Relaxed structures from a DFT study of the aqueous cleavage of the Si-O bond of Si(GeH3)3-OH (a cluster model of SiGe) by HF; 3 further explicit waters

They can include metastable forms and fragments. Learned potentials proposed many of the starting structures.

The products' complex (1 F, 3 Ge, 17 H, 4 O and 1 Si atoms, singlet), relaxed in B3LYP-D4 in a continuum of water:
26
pbc="F F F"
Ge -1.278 -1.211 -1.264
Si -0.722 1.095 -1.629
Ge 1.53 1.461 -2.363
Ge -1.495 2.571 0.093
O 0.848 0.508 0.614
F -1.649 1.509 -2.957
O 0.386 -2.806 2.468
O -0.57 -0.251 2.834
O 2.038 -1.925 0.452
H -1.58 -1.505 0.217
H -2.536 -1.564 -2.09
H -0.139 -2.147 -1.721
H 2.356 0.162 -2.272
H 1.544 1.936 -3.835
H 2.23 2.536 -1.507
H -2.482 3.603 -0.499
H -2.233 1.791 1.2
H -0.328 3.342 0.743
H 1.364 -0.334 0.504
H -0.052 -1.936 2.643
H 1.507 1.199 0.78
H -0.321 -3.383 2.141
H -0.106 0.117 2.042
H -1.512 -0.12 2.649
H 1.737 -2.309 -0.386
H 1.462 -2.339 1.142

An intermediate (1 F, 3 Ge, 17 H, 4 O and 1 Si atoms, singlet), relaxed in B3LYP-D4 in a continuum of water:
26
pbc="F F F"
Ge -1.627 -0.676 2.979
Si -0.381 -0.201 0.981
Ge -1.526 -0.602 -1.101
Ge 0.727 -2.46 0.931
O 1.197 0.474 1.067
F -1.003 1.53 0.995
O -0.194 3.048 -1.031
O 2.605 0.185 -1.196
O 1.093 1.572 -2.615
H -2.802 0.288 3.283
H -0.701 -0.643 4.222
H -2.22 -2.106 2.928
H -2.454 -1.834 -0.95
H -0.541 -0.963 -2.244
H -2.406 0.557 -1.636
H 1.536 -2.842 2.214
H 1.779 -2.649 -0.212
H -0.227 -3.682 0.737
H 1.197 1.437 1.189
H 0.467 0.979 -3.069
H -0.965 3.45 -1.461
H -0.552 2.523 -0.272
H 2.161 0.238 -0.304
H 2.565 -0.755 -1.437
H 0.533 2.175 -1.962
H 1.742 0.956 -2.037
